Calculated properties

CoPtO₂ delafossite, +3% strain applied along the [0001] axis by GGA-PBEsol (remark: doubtful) → near-Fermi-level density of states (DOS, window half-width ≈ 0.2 eV) 0.214 states/eV per atom